Simulation summary

rev-vdW-DF2 predicts that subsurface interstitial N under the Ru(10-11) surface (the most weakly bound atom of an adsorbed layer of 10.6 N atoms/nm² (7 per cell), with the others left on the surface, most stable site 2.15 to 4.3 Å deep) has a perpendicular height of nitrogen measured from the outermost atoms of the clean surface of -3.04 Å, a shortest N–Ru distance of 1.97 Å, a distance from N to its nearest N neighbor in the adlayer of 4.82 Å and a Bader charge of the nitrogen atom of -1.03 e.